Computed values

crystal	space group	case	functional	remark	result
amorphous HfO2 with 6.7 × 10¹⁴ OH cm⁻² originally, after conversion of 0.8 × 10¹⁴ cm⁻² of them to Cl	-	1.20 nm² cell	RPBE//r²SCAN+rVV10	one patch of a glass that a learned potential made	surface-modification-induced change in vacuum level relative to the electrostatic potential at the slab center 0.62 eV
indium gallium zinc oxide InGaZnO4	P2/m, #10	complex formed by a missing O atom and Sn substituting for Ga, with its cations ordered, on the O site with 2 Ga + 2 Zn neighbours at a mean 1.99 Å, net spin 1 μB at charge +2 and 0 μB at charge +1	HSE06	one charge is never the lowest (negative U); the pair isn't bound at some charges; such energies were too low in their lab check	vertical emission energy for radiative capture of an electron by the defect in charge state +2 0.96 eV; vertical absorption energy for exciting an electron from the defect at charge +1 to the conduction band 3.00 eV; optical ionization energy (vertical) for hole detrapping from charge +2 2.06 eV
pristine Ru(0001)	-	reaction Ru(EtCp)(NC4H4) → C11H12NRu* + H* (by C-H scission; Ru(EtCp)(NC4H4) = (ethylcyclopentadienyl)(pyrrolyl)ruthenium), 1.01 nm² cell	rev-vdW-DF2//r²SCAN+rVV10	not checked against measurements	reaction energy to the adsorbed products, relative to the separated reactants -3.65 eV
an isolated pair of neutral As and Mo atoms	-	lowest electronic state found, relative to the separate atoms	scalar-relativistic LDA	not checked against measurements	interatomic potential at 0.7 Å 638.8 eV; interatomic potential at 0.8 Å 387.7 eV; interatomic potential at 0.9 Å 244.6 eV; interatomic potential at 1 Å 156.4 eV; interatomic potential at 1.1 Å 100.2 eV; interatomic potential at 1.2 Å 64.33 eV
α-cristobalite SiO2(101) surface with 4.9 single silanol groups per nm²	-	band of the Si-O stretch of O bonded to Hf and Si (mixed with the Hf-O stretch of O bonded to Hf and Si; one mode per cell) at the reacting site before the step O-HfCl3* + H2S → O-HfCl2(SH)* + HCl (earlier: HfCl4 binds at O-H and loses Cl as HCl), 1.6 nm² cell	r²SCAN+rVV10	-	mean bond length ⟨r⟩ of the stretching bonds 1.620 Å; bond-projected interatomic force constant in Cartesian coordinates 23.5 eV/Å²; relative contribution of the named vibration to the band 54 %
HfO2 in the orthorhombic Pbcn structure with 12.5% Sc on the cation sublattice and 3.12% charge-compensating vacancies on the O sublattice	-	stress-free, one quasi-random Hf28Sc4O62 cell	HSE06 on r²SCAN+rVV10 geometries	not checked against measurements	relative energy (polar Pca2_1 phase = 0) 26.0 meV per formula unit
Al(CH3CH(CH2)CH3)I2 adsorbed on Al-terminated θ-CuAl2(001)	-	-	detailed balance with unit sticking on r²SCAN+rVV10//rev-vdW-DF2	the same calculation in rev-vdW-DF2 missed its lab check on binding energies	log10 k_des(200 °C) in s⁻¹ -3.2; log10 k_des(300 °C) in s⁻¹ 0.5; log10 k_des(400 °C) in s⁻¹ 3.1
gas-phase ion-pair production with cation rearrangement (e⁻ + GeH2(SiH3) → GeH(SiH3)⁺ + H⁻ + e⁻)	-	-	PBE0-D3(BJ)//ωB97X-D3(BJ)	not checked against measurements	reaction threshold energy from thermochemistry at 0 K 9.92 eV
amorphous In-Ga-Zn oxide (In:Ga:Zn = 2:1:2)	-	O atom (bonded to 3 Ga; to 2 In and 2 Ga without the defect; 2.94 Å from the defect) at interstitial H (charge +1; as a hydroxyl; nearest metals Ga at 2.3 Å, Ga at 2.5 Å, Zn at 2.7 Å, Ga at 3.3 Å and In at 3.3 Å)	r2SCAN	not checked against measurements; a learned potential made the glass; includes a lasting rearrangement of the glass; without the cell's charged background, about 0.2 eV higher per unit of positive charge; with the core hole its sign may differ	initial-state contribution to the O 1s binding energy shift from the average over O atoms in the defect-free film -0.37 eV; initial-state O 1s core-level binding energy shift relative to the same atom in the defect-free structure -0.13 eV
diamond cubic Si	Fd-3m, #227	interstitial vanadium, charge +1, spin 2, about D2d symmetry, nucleus: Si with 4 Si at 2.35 to 2.41 Å and 1 V at 2.74 Å, 2.74 Å from the atom with the most spin, mean of 4 alike	PBEsol on HSE06 geometries	the ground state is unsure; not a gapped ground state in this method	Voronoi spin population of the atom 0.090 electrons
clean Cu(111) vs. amorphous TiO2 with 4.1 OH/nm²	-	initial uptake of methoxo(methyl)bis(methylcyclopentadienyl)hafnium with no inhibitor, precursor at 10 Pa	transition-state theory on rev-vdW-DF2//r²SCAN+rVV10 (no better than guessing on published processes)	this method missed its lab check on sticking probabilities; first steps on ideal surfaces, not a film's selectivity; one patch of a glass that a learned potential made; the limits are for a further step that takes 1 s or no time; this approach missed its lab check on selectivity; uptake on Cu(111) may be too high	lower limit of log10 of the uptake-rate ratio Cu(111)/TiO2 at 150 °C -11.7; lower limit of log10 of the uptake-rate ratio Cu(111)/TiO2 at 250 °C -10.8; lower limit of log10 of the uptake-rate ratio Cu(111)/TiO2 at 350 °C -9.6; upper limit of log10 of the uptake rate on Cu(111) over that on TiO2 at 150 °C -3.4; upper limit of log10 of the uptake rate on Cu(111) over that on TiO2 at 250 °C -4.1; upper limit of log10 of the uptake rate on Cu(111) over that on TiO2 at 350 °C -4.0
an O vacancy near the interface of amorphous SiO2 on amorphous InGaZnO4	-	1.6 Å into the amorphous SiO2 from interface 1, at a site bonded to 2 Si + 1 Zn, Fermi level at the VBM of amorphous InGaZnO4, against O2 molecules	HISS	one site in one model; not checked against measurements	defect formation energy E_f for q = +2 -1.42 eV; defect formation energy E_f for q = 0 6.16 eV
wurtzite GaN	P6_3mc, #186	interstitial Be, in the lowest form on its migration path	PBEsol	a rival form or path lies close; not checked against measurements	lowest eigenvalue of the elastic dipole tensor in charge state +2, with the Fermi level at the VBM (positive for lattice expansion) 8.7 eV; middle of the three eigenvalues of the elastic dipole P, charge state q = +2, Fermi level pinned at the VBM, P > 0 for expansion 9.1 eV; P1 in the +2 charge state for EF = Ev (elastic dipole principal values ordered P1 ≥ P2 ≥ P3, positive for dilatation of the crystal) 9.1 eV
a-ZrF4	-	reaction Zr* + 4 F* + 4 SiCl4(g) → Zr vacancy + ZrCl4(g) + 4 SiFCl3(g) at a top Zr atom (originally bonded to 6 F), 1.39 nm² cell	r²SCAN+rVV10	this method missed its lab check on which materials etch; one site of one small amorphous model	total reaction energy per atom removed 1.59 eV
2H-WS2	P6_3/mmc, #194	Br substituting for S	DD-RSH-CAM	this method missed its lab check	ε(1+/0) − Ev 1.11 eV; Ec − ε(1+/0) 0.51 eV
the gas-phase reaction Zr(OMe)3(OiPr) → Zr(OH)(OMe)3 + propene	-	-	r²SCAN-D4//PBE0-D3(BJ)	not checked against measurements	HTS − H_reactants at 298 K, single step 244.0 kJ mol⁻¹
isolated neutral Be–Te diatomic system	-	lowest electronic state found, positive if the Te end is positive	scalar-relativistic r²SCAN	-	dipole moment μ at an interatomic distance of 1.5 Å -2.83 D; dipole moment μ at an interatomic distance of 1.6 Å -3.21 D; dipole moment μ at an interatomic distance of 1.8 Å -3.77 D; dipole moment μ at an interatomic distance of 2 Å -4.16 D